| crystal | space group | method | elastic constant C44 [GPa] | elastic constant C55 [GPa] | elastic constant C66 [GPa] | elastic constant C15 [GPa] | elastic constant C25 [GPa] | elastic constant C35 [GPa] |
|---|---|---|---|---|---|---|---|---|
| SbTeI | C2/m | r2SCAN+rVV10 | 6.5 | 9.2 | 10.2 | 1.4 | 2.4 | 2.0 |